## MgAuIn (P-62m, #189), neutral Au-site vacancy (V_Au) (next to 3 In and 6 Mg), 27-site supercell, all Δμ = 0 relative to the elemental phases
r2SCAN+rVV10 results
remark: doubtful: it includes the strain energy of another functional's geometry
defect formation energy: 1.62 eV

## La2BiO5 (C2), neutral O vacancy (site 4 of 5), 32-atom cell, from the pure elements
DFT (LDA) results
remark: doubtful: it includes the strain energy of another functional's geometry
defect formation energy: 0.97 eV